DFT results

Formula; Space group; System; Theory; Remark; top zone-centre optical mode [cm⁻¹]
Al3PAs2; I-4m2; -0.8% isotropic strain within the (110) plane; GFN1-xTB (tight binding); without LO-TO splitting; 403